Simulation summary

[optB86b-vdW] Mg2Y3Al (P-3m1): theoretical energy gap = 0.00 eV
[DD-r2SCANH] Zn2CdS3 (Cc), 8 GPa: theoretical energy gap = 3.70 eV